Computed values

[RPBE] diffusion of Zn within the plane of the Σ3 (111)/[1-10] symmetric tilt GB of FCC Cu (remark: the same calculation in r2SCAN missed its lab check): ΔE_seg (reference: most stable solute site in bulk Cu, negative = segregation favored) = 0.00 eV